According to PBEsol, Cd substituting for Au (site 3 of 3) in AgCuAu3Sn3 (space group Pm) (16.7% Cd) has a density of states within about 0.4 eV of the Fermi energy of 0.406 states/eV per atom.

At the PBEsol level, gold at the iron position (next to 4 Co, 4 Fe and 4 Ni) in tetragonal Fe-Co-Pt-Ni compound Fe₅Co₂PtNi₂ (space group P4mm) (10% Au doping) shows a length of lattice vector a of 2.629 Å, a cell parameter along the c axis of 16.96 Å, a mean dopant-site bond length (CN = 12) of 2.601 Å and a volume change per atom of 2.369 %.